K₂HfRuO₆ in #225 by DFT (r2SCAN) (remark: doubtful: the cells may be in different spin or electronic states, so their differences needn't come from the stated change) => density of states within about 0.2 eV of the Fermi level 0.341 states/eV per atom
SnSi₃ in #187 by rMS-RPBEl => density of states within about 0.2 eV of the Fermi level 0.089 states/eV per atom
LaCuTe in P-6m2, on the lattice of LaPdTe by DFT-LDA => density of states within about 0.2 eV of the Fermi level 0.304 states/eV per atom, mean Fermi velocity 3.340 10⁵ m/s
CdGe3C2 in P3m1, at 5 GPa by HISS => density of states within about 0.2 eV of the Fermi level 0.198 states/eV per atom
TiVInC in #187 by vdW-DF3-opt2 => density of states within about 0.2 eV of the Fermi level 0.647 states/eV per atom
B2 YIn by hybrid DFT (HSE06) => density of states within about 0.2 eV of the Fermi level 0.424 states/eV per atom, mean Fermi velocity 5.687 10⁵ m/s
Ni4GaAs3 in P-6m2 by SCAN+rVV10 => density of states within about 0.2 eV of the Fermi level 0.528 states/eV per atom
LaYAuZn in #216 by AM05 => density of states within about 0.2 eV of the Fermi level 0.868 states/eV per atom, mean Fermi velocity 4.000 10⁵ m/s
RuPtGaAl in F-43m by vdW-DF => density of states within about 0.2 eV of the Fermi level 0.452 states/eV per atom, mean Fermi velocity 3.994 10⁵ m/s
HfZrRu2Sb2 in P-4m2 by DFT (PBEsol) => density of states within about 0.2 eV of the Fermi level 1.307 states/eV per atom
AgHfZn₄ in #191, fixed MgHfZn₄ cell by rev-vdW-DF2 => density of states within about 0.2 eV of the Fermi level 0.394 states/eV per atom
Nd₃PbN in #221 by hybrid DFT (HSE06) (remark: doubtful: the cells may be in different spin or electronic states, so their differences needn't come from the stated change) => density of states within about 0.2 eV of the Fermi level 1.809 states/eV per atom, spin polarisation near the Fermi level 98.66 %, largest spin moment on one atom 3.439 μB
TiRuNiZn in #47, fixed ScRuNiZn cell by DFT-LDA (remark: doubtful) => density of states within about 0.2 eV of the Fermi level 0.264 states/eV per atom
Sc₅Co₄Fe in #123 by r²SCAN+rVV10 => density of states within about 0.2 eV of the Fermi level 0.529 states/eV per atom, spin polarisation near the Fermi level -9.66 %, largest spin moment on one atom 2.747 μB
Al₄AsS₃ in #139, +3.6% axial strain along [001] at fixed cross-section by hybrid DFT (HSE06) => density of states within about 0.2 eV of the Fermi level 0.293 states/eV per atom, energy relative to the unstrained cell 9.141 meV/atom, uniaxial stress, positive in tension 4.189 GPa
Zr₃CuAl₃Sn₂ in #189 by hybrid DFT (HSE06) (remark: doubtful: the average over energy may be far from the value at the Fermi level itself, and can even change the other way) => density of states within about 0.2 eV of the Fermi level 0.165 states/eV per atom
Zr₂Si₂TeSe in #99, ε_biax = +2% in the (110) plane by DFT-LDA => density of states within about 0.2 eV of the Fermi level 0.190 states/eV per atom
ZnLaPt2Al2 in P-3m1 by r²SCAN+SOC => density of states within about 0.2 eV of the Fermi level 0.407 states/eV per atom
PtAg2 in Cmcm by TM => density of states within about 0.2 eV of the Fermi level 0.300 states/eV per atom
NbCu in #123 by DFT (PBEsol) => density of states within about 0.2 eV of the Fermi level 0.864 states/eV per atom, mean Fermi velocity 5.088 10⁵ m/s, shear modulus (Hill average) 60.44 GPa, Young's modulus (Hill average) 163.2 GPa, elastic constant C11 255.9 GPa, elastic constant C12 140.5 GPa
InCu in #194 by WC => density of states within about 0.2 eV of the Fermi level 0.443 states/eV per atom, mean Fermi velocity 10.26 10⁵ m/s
AuCu in #141 by hybrid DFT (HSE06) => density of states within about 0.2 eV of the Fermi level 0.235 states/eV per atom, mean Fermi velocity 13.06 10⁵ m/s
Ti₄GaSnN₂ in #187 by r²SCAN+SOC => density of states within about 0.2 eV of the Fermi level 0.524 states/eV per atom
L12 TiCo3 in Pm-3m, +1.2% biaxial strain in the (110) plane by WC => density of states within about 0.2 eV of the Fermi level 1.194 states/eV per atom, mean Fermi velocity 2.330 10⁵ m/s, spin polarisation near the Fermi level -67.26 %, largest spin moment on one atom 1.099 μB